First-principles data

Formula & Method & Remark & Standard deviation over sites of the lowest single-hop barrier for proton transfer to another O, charge +1 [eV] \\
\hline
hydrogen interstitial (H_i) in a-In-Ga-Zn-O with In:Ga:Zn = 2:1:3 & HSE & a learned potential made the glass; not checked against measurements & 0.20 \\